Simulation summary

Formula  Space group  System  Method  Remark  Isotropic part of the nitrogen-14 hyperfine tensor [MHz]  Dipolar hyperfine coupling T of ¹⁴N (A∥ = A_iso + 2T) [MHz]  ¹⁴N NQCC [MHz]  Integrated spin magnetization in the atom's Voronoi volume [electrons]
AlN  -  tin substituting for aluminum, charge 0, spin 1/2, about Cs symmetry, nucleus: N with 4 Al at 1.89 to 1.90 Å, 3.49 Å from the atom with the most spin  DD-PBE0 on HSE06 geometries  this charge is never the stable one  7.11  0.51  -0.08  0.015
BN  F-43m  Si on B's site next to a vacancy of B, charge -1, spin 1/2, about Cs symmetry, nucleus: N with 4 B at 1.56 to 1.58 Å, 2.43 Å from the atom with the most spin, mean of 2 alike  DD-PBE0 on HSE06 geometries  -  8.53  2.71  0.14  0.042